Relaxed structures from a DFT study of a free-standing (001) film of 6 cation layers cut from monoclinic (P21/c) Hf0.5Zr0.5O2; Hf and Zr in alternate planes, 2×1 cell, bare, doped with 1 Y for Hf and 1 interstitial H per 53 Å² cell

They can include metastable forms, forms that only their symmetry keeps from distorting, and reference structures, such as a clean host or a free molecule. Many lattices were held, and may come from another functional. Learned potentials proposed many of the starting structures, and made any amorphous part.

A film (1 H, 11 Hf, 48 O, 1 Y and 12 Zr atoms), relaxed in r2SCAN+rVV10:
73
Lattice="10.2174 0 0 0 5.2076 0 0 0 30.4" pbc="T T F"
O 9.206 1.411 7.022
O 4.006 4.348 7.103
O 6.872 4.282 7.057
O 1.078 4.024 7.24
Zr 5.473 3.34 8.005
Hf 8.02 0.299 8.072
Zr 0.099 2.622 8.149
Hf 2.547 4.796 8.347
O 6.68 1.698 8.63
O 1.63 1.423 8.69
O 8.944 3.927 9.165
O 3.879 3.539 9.48
O 3.834 0.888 9.613
O 9.084 1.297 9.696
O 6.34 4.034 9.789
O 1.261 3.781 9.894
Hf 2.61 2.251 10.528
Hf 7.574 2.451 10.486
Zr 4.804 4.925 10.939
Zr 9.954 4.945 10.872
O 1.247 1.02 11.402
O 6.348 1.126 11.366
O 8.371 3.86 11.82
O 3.247 3.807 11.958
O 3.67 1.245 12.203
O 8.765 1.27 12.215
O 0.55 4.101 12.653
O 5.723 4.075 12.658
Hf 7.255 0.197 13.142
Hf 2.131 0.146 13.158
Zr 9.491 2.755 13.522
Zr 4.383 2.768 13.559
O 0.862 1.497 14.012
O 5.97 1.497 14.021
O 2.815 3.876 14.54
O 7.937 3.88 14.475
O 3.244 1.225 14.8
O 8.343 1.232 14.82
O 0.113 3.575 15.329
O 5.222 3.584 15.346
Hf 1.701 2.329 15.777
Hf 6.823 2.344 15.79
Zr 9.074 4.935 16.167
Zr 3.953 4.951 16.19
O 0.404 1.023 16.664
O 5.532 1.028 16.681
O 2.389 3.843 17.135
O 7.509 3.867 17.103
O 2.801 1.291 17.402
O 7.916 1.289 17.445
O 4.812 4.121 17.998
O 9.946 4.069 17.968
Hf 1.278 0.181 18.433
Hf 6.407 0.161 18.406
Zr 8.718 2.721 18.827
Zr 3.458 2.808 18.798
O 4.924 1.289 19.427
O 10.076 1.266 19.41
O 7.097 3.824 19.655
O 2.181 4.097 19.756
O 2.356 1.407 19.953
O 7.43 1.203 20.09
O 9.519 3.539 20.65
O 4.428 3.544 20.722
Zr 3.747 0.222 20.955
Hf 6.086 2.467 21.099
Y 0.682 2 21.333
Zr 8.238 4.877 21.374
O 5.223 0.956 22.05
O 9.459 0.818 22.319
O 7.094 3.587 22.35
O 2.337 0.701 22.444
H 2.546 0.626 23.378

A film (1 H, 11 Hf, 48 O, 1 Y and 12 Zr atoms), relaxed in r2SCAN+rVV10:
73
Lattice="10.2174 0 0 0 5.2076 0 0 0 29.6" pbc="T T F"
O 9.198 1.46 7.012
O 6.858 4.329 7.054
O 3.994 4.4 7.097
O 1.062 4.08 7.237
Zr 5.46 3.386 8.001
Hf 8.013 0.347 8.061
Zr 0.088 2.671 8.142
Hf 2.535 4.847 8.341
O 6.672 1.744 8.616
O 1.625 1.477 8.676
O 8.928 3.972 9.159
O 3.862 3.587 9.473
O 3.822 0.936 9.612
O 9.078 1.341 9.684
O 6.32 4.07 9.79
O 1.242 3.825 9.893
Hf 2.596 2.299 10.523
Hf 7.565 2.496 10.475
Zr 4.788 4.968 10.936
Zr 9.94 4.994 10.868
O 6.339 1.165 11.346
O 1.24 1.058 11.384
O 8.352 3.909 11.813
O 3.226 3.852 11.953
O 3.656 1.293 12.205
O 8.755 1.325 12.203
O 5.695 4.134 12.667
O 0.518 4.174 12.672
Hf 7.243 0.244 13.125
Hf 2.115 0.2 13.157
Zr 9.476 2.802 13.521
Zr 4.361 2.815 13.555
O 0.876 1.588 13.976
O 5.966 1.561 13.984
O 2.79 3.928 14.536
O 7.914 3.935 14.469
O 3.232 1.274 14.822
O 8.335 1.278 14.807
O 0.065 3.573 15.37
O 5.184 3.599 15.363
Hf 1.695 2.383 15.785
Hf 6.802 2.376 15.771
Zr 3.934 4.985 16.191
Zr 9.036 4.978 16.156
O 0.462 0.98 16.58
O 5.543 1.023 16.62
O 2.381 3.872 17.137
O 7.486 3.868 17.099
O 7.906 1.321 17.443
O 2.804 1.324 17.484
O 4.763 4.22 18.029
O 9.857 4.232 18.002
Hf 1.25 0.219 18.402
Hf 6.351 0.27 18.45
Zr 3.543 2.808 18.828
Zr 8.604 2.824 18.772
O 0.03 1.595 19.229
O 5.111 1.582 19.315
O 1.956 3.946 19.714
O 7.147 4.018 19.693
O 7.569 1.364 20.137
O 2.373 1.289 20.235
O 9.49 3.604 20.632
O 4.307 3.669 20.675
Hf 0.809 2.426 21.082
Y 6.043 2.612 21.226
Zr 8.426 5.12 21.314
Zr 3.012 4.904 21.405
O 9.978 1.043 22.023
O 4.66 0.845 22.231
O 1.867 3.625 22.332
O 7.042 4.292 22.38
H 5.346 0.246 22.588

A film (1 H, 11 Hf, 48 O, 1 Y and 12 Zr atoms), relaxed in r2SCAN+rVV10:
73
Lattice="10.2174 0 0 0 5.2076 0 0 0 29.5" pbc="T T F"
O 9.192 1.466 7.017
O 6.85 4.331 7.064
O 3.987 4.403 7.109
O 1.055 4.084 7.246
Zr 5.452 3.389 8.013
Hf 8.008 0.351 8.065
Zr 0.081 2.675 8.15
Hf 2.527 4.851 8.352
O 6.666 1.746 8.623
O 1.618 1.481 8.686
O 8.919 3.975 9.167
O 3.853 3.59 9.485
O 3.813 0.938 9.626
O 9.072 1.344 9.689
O 6.31 4.067 9.804
O 1.234 3.829 9.902
Hf 2.587 2.302 10.535
Hf 7.559 2.496 10.483
Zr 4.779 4.97 10.949
Zr 9.931 4.996 10.876
O 1.23 1.063 11.396
O 6.333 1.164 11.351
O 8.341 3.912 11.821
O 3.216 3.855 11.968
O 3.647 1.297 12.217
O 8.748 1.328 12.208
O 5.679 4.148 12.69
O 0.511 4.174 12.678
Hf 7.237 0.248 13.134
Hf 2.105 0.203 13.168
Zr 9.468 2.804 13.529
Zr 4.349 2.818 13.571
O 0.863 1.584 13.993
O 5.967 1.581 13.981
O 7.906 3.936 14.477
O 2.775 3.934 14.554
O 3.222 1.277 14.829
O 8.331 1.28 14.814
O 0.06 3.58 15.372
O 5.161 3.585 15.394
Hf 1.685 2.383 15.801
Hf 6.796 2.383 15.773
Zr 3.908 4.988 16.206
Zr 9.044 4.985 16.166
O 0.453 0.993 16.607
O 5.55 0.995 16.594
O 7.481 3.875 17.101
O 2.358 3.875 17.17
O 2.804 1.338 17.484
O 7.893 1.322 17.451
O 9.868 4.21 18
O 4.712 4.271 18.069
Hf 6.324 0.265 18.416
Hf 1.269 0.227 18.45
Zr 8.638 2.813 18.754
Zr 3.471 2.828 18.874
O 10.164 1.525 19.238
O 5.175 1.681 19.265
O 7.108 3.988 19.676
O 1.941 3.964 19.77
O 2.359 1.33 20.159
O 7.518 1.363 20.203
O 9.471 3.613 20.616
O 4.379 3.612 20.728
Hf 6.047 2.647 21.036
Zr 0.8 2.406 21.132
Zr 8.38 5.067 21.329
Y 3.031 4.955 21.585
O 9.916 0.946 22.031
O 5.138 1.08 22.13
O 7.003 3.959 22.285
O 1.855 3.395 22.43
H 5.704 0.37 22.483

A film (1 H, 11 Hf, 48 O, 1 Y and 12 Zr atoms), relaxed in r2SCAN+rVV10:
73
Lattice="10.2174 0 0 0 5.2076 0 0 0 30.1" pbc="T T F"
O 9.208 1.463 6.981
O 6.873 4.336 7.01
O 4.007 4.419 7.061
O 1.08 4.076 7.2
Hf 8.018 0.353 8.029
Zr 5.471 3.397 7.956
Zr 0.097 2.676 8.108
Hf 2.545 4.853 8.306
O 6.678 1.755 8.58
O 1.626 1.477 8.652
O 8.942 3.982 9.121
O 3.874 3.591 9.433
O 3.829 0.943 9.577
O 9.082 1.351 9.654
O 6.336 4.089 9.739
O 1.256 3.833 9.858
Hf 7.57 2.507 10.439
Hf 2.606 2.306 10.491
Zr 9.953 5.002 10.833
Zr 4.801 4.975 10.894
O 6.348 1.174 11.311
O 1.249 1.07 11.361
O 8.371 3.912 11.773
O 3.244 3.858 11.917
O 3.669 1.295 12.172
O 8.765 1.326 12.175
O 5.724 4.122 12.604
O 0.539 4.169 12.632
Hf 2.128 0.204 13.126
Hf 7.254 0.245 13.091
Zr 4.388 2.821 13.515
Zr 9.486 2.807 13.484
O 0.869 1.57 13.962
O 5.978 1.556 13.955
O 7.942 3.944 14.431
O 2.818 3.929 14.499
O 3.234 1.284 14.792
O 8.344 1.279 14.781
O 0.091 3.588 15.326
O 5.244 3.65 15.286
Hf 1.699 2.388 15.748
Hf 6.814 2.367 15.758
Zr 3.965 4.982 16.141
Zr 9.053 4.987 16.12
O 0.492 0.987 16.596
O 5.504 1.095 16.594
O 7.578 3.827 17.072
O 2.349 3.884 17.092
O 8.021 1.328 17.419
O 2.834 1.312 17.496
O 4.731 4.103 17.911
O 9.921 4.189 17.978
Hf 1.303 0.171 18.371
Y 6.388 0.18 18.471
Zr 8.729 2.77 18.729
Zr 3.588 2.77 18.787
O 0.099 1.546 19.285
O 5.12 1.655 19.471
O 2.117 3.95 19.725
O 7.268 3.806 19.78
O 2.431 1.276 20.302
O 7.582 1.263 20.369
O 9.672 3.662 20.615
O 4.59 3.834 20.666
Hf 0.859 2.357 21.129
Hf 6.127 2.584 21.067
Zr 3.138 4.886 21.371
Zr 8.457 4.965 21.424
O 9.989 0.997 22.073
O 4.83 1.159 22.192
O 2.012 3.603 22.313
O 7.161 3.779 22.377
H 5.061 1.03 23.119

A film (1 H, 11 Hf, 48 O, 1 Y and 12 Zr atoms), relaxed in r2SCAN+rVV10:
73
Lattice="10.2174 0 0 0 5.2076 0 0 0 29.4" pbc="T T F"
O 9.167 1.458 7.014
O 6.838 4.335 7.034
O 3.97 4.409 7.08
O 1.043 4.069 7.22
Zr 5.436 3.394 7.978
Hf 7.978 0.349 8.063
Zr 0.06 2.673 8.135
Hf 2.509 4.847 8.326
O 6.638 1.752 8.612
O 1.589 1.471 8.672
O 8.907 3.979 9.15
O 3.842 3.587 9.455
O 3.794 0.938 9.592
O 9.041 1.348 9.689
O 6.305 4.092 9.76
O 1.222 3.83 9.878
Hf 2.573 2.3 10.507
Hf 7.53 2.508 10.468
Zr 4.768 4.975 10.916
Zr 9.916 4.996 10.86
O 6.314 1.174 11.345
O 1.213 1.068 11.382
O 8.338 3.904 11.801
O 3.212 3.856 11.934
O 3.637 1.294 12.182
O 8.732 1.312 12.217
O 5.694 4.115 12.622
O 0.51 4.155 12.65
Hf 2.098 0.198 13.14
Hf 7.215 0.239 13.124
Zr 4.347 2.819 13.534
Zr 9.465 2.798 13.512
O 0.83 1.547 13.989
O 5.941 1.551 13.993
O 2.779 3.922 14.511
O 7.911 3.937 14.457
O 3.211 1.279 14.785
O 8.302 1.281 14.834
O 5.21 3.657 15.299
O 0.06 3.58 15.35
Hf 1.67 2.348 15.79
Hf 6.777 2.403 15.763
Zr 9.06 4.992 16.141
Zr 3.88 4.974 16.162
O 0.403 0.999 16.62
O 5.475 1.138 16.652
O 2.363 3.827 17.095
O 7.497 3.883 17.1
O 2.762 1.205 17.411
O 7.917 1.344 17.523
O 4.797 4.245 17.932
O 9.897 4.148 17.987
Hf 6.357 0.165 18.314
Zr 1.299 0.139 18.459
Y 3.632 2.674 18.822
Zr 8.69 2.844 18.803
O 0.033 1.548 19.271
O 5.526 1.547 19.516
O 7.422 4.295 19.716
O 1.998 3.876 19.799
O 2.419 1.161 20.244
O 9.572 3.49 20.75
O 7.719 1.565 20.84
O 4.529 3.683 20.751
Hf 0.934 2.311 21.137
H 8.363 2.087 21.361
Hf 5.781 2.321 21.41
Zr 3.131 4.84 21.479
Zr 8.405 4.849 21.52
O 10.032 0.898 22.032
O 4.573 1.001 22.201
O 2.006 3.493 22.386
O 7.084 3.659 22.385

A film (1 H, 11 Hf, 48 O, 1 Y and 12 Zr atoms), relaxed in r2SCAN+rVV10:
73
Lattice="10.2174 0 0 0 5.2076 0 0 0 29.4" pbc="T T F"
O 9.155 1.465 6.982
O 6.82 4.336 7.011
O 3.954 4.416 7.063
O 1.026 4.078 7.202
Hf 7.967 0.353 8.03
Zr 5.42 3.398 7.959
Zr 0.044 2.677 8.111
Hf 2.493 4.853 8.308
O 6.626 1.754 8.582
O 1.574 1.477 8.653
O 8.889 3.982 9.123
O 3.821 3.591 9.438
O 3.775 0.943 9.578
O 9.03 1.35 9.655
O 6.283 4.088 9.742
O 1.202 3.834 9.861
Hf 7.518 2.506 10.441
Hf 2.553 2.306 10.492
Zr 9.899 5.002 10.835
Zr 4.748 4.976 10.897
O 6.295 1.173 11.31
O 1.195 1.071 11.364
O 8.316 3.914 11.775
O 3.187 3.86 11.923
O 3.615 1.297 12.171
O 8.71 1.329 12.174
O 5.669 4.124 12.605
O 0.483 4.171 12.638
Hf 2.074 0.206 13.127
Hf 7.2 0.246 13.092
Zr 4.331 2.824 13.518
Zr 9.429 2.808 13.488
O 5.924 1.561 13.95
O 0.813 1.57 13.965
O 7.886 3.943 14.431
O 2.757 3.933 14.51
O 3.179 1.286 14.786
O 8.287 1.278 14.777
O 0.032 3.586 15.337
O 5.184 3.652 15.284
Hf 1.641 2.384 15.749
Hf 6.758 2.368 15.753
Zr 3.906 4.989 16.143
Zr 9.005 4.993 16.123
O 0.426 0.992 16.595
O 5.452 1.085 16.582
O 7.514 3.834 17.067
O 2.28 3.893 17.113
O 7.962 1.348 17.412
O 2.754 1.33 17.478
O 4.68 4.079 17.896
O 9.83 4.229 18.009
Y 6.38 0.136 18.425
Hf 1.215 0.217 18.407
Zr 8.645 2.79 18.763
Zr 3.419 2.853 18.758
O 0.011 1.589 19.288
O 4.969 1.557 19.379
O 1.997 3.971 19.733
O 7.165 3.802 19.802
H 4.704 1.167 20.284
O 2.334 1.272 20.255
O 7.465 1.28 20.367
O 4.467 3.748 20.608
O 9.581 3.688 20.645
Hf 0.809 2.409 21.149
Hf 6.055 2.61 21.199
Zr 3.131 4.932 21.415
Zr 8.376 5.008 21.447
O 4.732 1.104 21.836
O 9.899 1.039 22.059
O 1.961 3.62 22.326
O 7.105 3.778 22.418

A film (1 H, 11 Hf, 48 O, 1 Y and 12 Zr atoms), relaxed in r2SCAN+rVV10:
73
Lattice="10.2174 0 0 0 5.2076 0 0 0 29.4" pbc="T T F"
O 9.215 1.475 7.007
O 6.882 4.354 7.054
O 4.011 4.406 7.166
O 1.069 4.104 7.261
Zr 5.505 3.426 8.049
Hf 8.034 0.365 8.066
Zr 0.115 2.67 8.142
Hf 2.538 4.844 8.395
O 6.729 1.79 8.633
O 1.634 1.481 8.706
O 8.931 3.951 9.178
O 3.884 3.549 9.536
O 3.785 0.9 9.674
O 9.134 1.331 9.665
O 6.353 4.165 9.81
O 1.253 3.829 9.925
Hf 7.717 2.582 10.444
Hf 2.585 2.284 10.584
Zr 9.964 5.026 10.943
Zr 4.705 4.879 10.99
O 6.218 1.333 11.31
O 1.252 1.071 11.472
O 8.421 3.913 11.809
H 5.867 1.947 11.979
O 3.145 3.826 12.02
O 8.77 1.397 12.159
O 3.681 1.253 12.281
O 5.653 3.935 12.569
O 0.505 4.197 12.761
Y 7.255 0.135 13.248
Hf 2.114 0.189 13.259
Zr 9.502 2.752 13.604
Zr 4.312 2.815 13.707
O 0.885 1.567 14.081
O 5.923 1.631 14.076
O 7.995 3.8 14.621
O 2.791 3.962 14.647
O 3.228 1.299 14.933
O 8.388 1.25 14.957
O 5.237 3.686 15.41
O 0.131 3.591 15.454
Hf 1.687 2.375 15.92
Hf 6.83 2.373 15.851
Zr 9.071 4.948 16.27
Zr 3.953 5.003 16.303
O 0.478 0.975 16.718
O 5.562 1.033 16.72
O 2.411 3.852 17.242
O 7.501 3.862 17.213
O 2.818 1.303 17.611
O 7.93 1.305 17.592
O 4.787 4.212 18.102
O 9.889 4.198 18.112
Hf 6.388 0.227 18.54
Hf 1.266 0.212 18.56
Zr 3.543 2.816 18.913
Zr 8.638 2.808 18.903
O 0.053 1.606 19.365
O 5.164 1.605 19.369
O 2.052 3.958 19.816
O 7.161 3.968 19.803
O 7.494 1.289 20.342
O 2.382 1.282 20.354
O 4.457 3.664 20.73
O 9.563 3.662 20.729
Hf 0.822 2.405 21.245
Hf 5.932 2.402 21.244
Zr 3.206 4.954 21.516
Zr 8.314 4.955 21.506
O 4.767 1.028 22.096
O 9.872 1.028 22.092
O 1.976 3.654 22.393
O 7.084 3.655 22.385

A film (1 H, 11 Hf, 48 O, 1 Y and 12 Zr atoms), relaxed in r2SCAN+rVV10:
73
Lattice="10.2174 0 0 0 5.2076 0 0 0 29.4" pbc="T T F"
O 6.824 4.383 7.016
O 9.134 1.464 7.058
O 3.952 4.452 7.08
O 1.054 4.04 7.233
Zr 5.422 3.447 7.964
Hf 7.927 0.372 8.109
Zr 0.036 2.681 8.161
Hf 2.497 4.854 8.343
O 6.607 1.814 8.64
O 1.53 1.444 8.729
O 8.905 4.012 9.153
O 3.841 3.598 9.461
O 3.785 0.957 9.585
O 8.989 1.379 9.739
O 6.318 4.2 9.72
O 1.216 3.837 9.896
Hf 2.565 2.298 10.529
Hf 7.49 2.585 10.47
Zr 4.737 4.985 10.935
Zr 9.943 5.032 10.858
O 1.188 1.106 11.43
O 6.292 1.277 11.413
O 8.386 3.929 11.806
O 3.192 3.844 11.925
O 3.604 1.204 12.17
O 8.779 1.337 12.27
O 5.796 4.149 12.544
O 0.518 4.17 12.687
Hf 7.269 0.233 13.075
Zr 2.112 0.161 13.197
Y 4.424 2.736 13.525
Zr 9.493 2.804 13.543
O 0.906 1.613 14.033
O 6.075 1.406 14.179
O 7.926 3.949 14.512
O 2.832 3.954 14.685
O 3.231 1.276 14.947
O 8.478 1.306 14.946
H 6.003 4.494 15.193
O 0.103 3.603 15.407
O 5.391 3.775 15.422
Hf 1.7 2.395 15.83
Hf 6.925 2.272 15.879
Zr 9.105 4.964 16.227
Zr 3.828 5.037 16.308
O 0.501 0.984 16.696
O 5.55 1.032 16.716
O 7.541 3.839 17.173
O 2.37 3.845 17.252
O 2.829 1.29 17.606
O 7.926 1.285 17.577
O 4.77 4.194 18.071
O 9.887 4.217 18.095
Hf 1.247 0.227 18.55
Hf 6.354 0.221 18.525
Zr 3.527 2.823 18.907
Zr 8.636 2.827 18.879
O 0.042 1.623 19.353
O 5.143 1.595 19.366
O 2.047 3.978 19.813
O 7.148 3.966 19.774
O 7.482 1.295 20.323
O 2.37 1.301 20.35
O 4.453 3.676 20.712
O 9.556 3.683 20.704
Hf 0.813 2.425 21.235
Hf 5.926 2.411 21.228
Zr 3.2 4.968 21.503
Zr 8.307 4.973 21.486
O 4.76 1.041 22.088
O 9.858 1.048 22.079
O 1.967 3.673 22.384
O 7.079 3.67 22.362

A film (1 H, 11 Hf, 48 O, 1 Y and 12 Zr atoms), relaxed in r2SCAN+rVV10:
73
Lattice="10.2174 0 0 0 5.2076 0 0 0 29.4" pbc="T T F"
O 6.742 4.575 6.978
O 9.06 1.595 7.102
O 3.828 4.622 7.077
O 0.964 4.143 7.265
Zr 5.319 3.65 7.908
Hf 7.82 0.528 8.135
Zr 10.188 2.79 8.212
Hf 2.392 4.957 8.395
O 6.516 2.025 8.577
O 1.436 1.536 8.776
O 8.814 4.149 9.181
O 3.777 3.682 9.466
O 3.684 1.036 9.618
O 6.245 4.477 9.644
O 8.871 1.513 9.799
O 1.142 3.93 9.936
Hf 7.436 2.877 10.321
Hf 2.491 2.376 10.581
Zr 4.626 5.058 10.967
Zr 9.862 5.134 10.975
O 6.098 1.635 11.296
O 1.099 1.208 11.497
O 3.16 3.889 11.944
O 8.342 3.87 11.859
O 3.545 1.255 12.199
H 6.161 1.811 12.267
O 8.745 1.178 12.406
O 5.761 4.327 12.541
O 0.483 4.169 12.727
Zr 2.11 0.154 13.277
Hf 7.369 0.06 13.37
Zr 9.56 2.697 13.608
Y 4.382 2.813 13.619
O 6.182 1.579 13.952
O 0.907 1.537 14.131
O 8.02 3.806 14.593
O 2.765 3.943 14.684
O 3.274 1.243 14.956
O 8.423 1.181 15.01
O 0.13 3.519 15.476
O 5.33 3.65 15.465
Hf 6.875 2.344 15.89
Hf 1.774 2.351 15.933
Zr 9.164 4.925 16.331
Zr 4 4.951 16.289
O 5.634 0.987 16.694
O 0.551 0.945 16.751
O 7.586 3.815 17.227
O 2.464 3.823 17.273
O 2.892 1.279 17.63
O 7.989 1.272 17.633
O 4.838 4.197 18.125
O 9.961 4.178 18.16
Hf 1.348 0.193 18.592
Hf 6.44 0.195 18.554
Zr 3.606 2.794 18.931
Zr 8.704 2.776 18.936
O 0.124 1.582 19.392
O 5.242 1.593 19.374
O 2.117 3.931 19.848
O 7.228 3.952 19.819
O 2.452 1.254 20.374
O 7.565 1.273 20.375
O 4.523 3.64 20.75
O 9.623 3.627 20.766
Hf 0.891 2.379 21.272
Hf 6 2.382 21.264
Zr 3.272 4.927 21.541
Zr 8.381 4.935 21.53
O 4.835 1.005 22.111
O 9.946 0.997 22.119
O 2.047 3.625 22.422
O 7.144 3.639 22.405
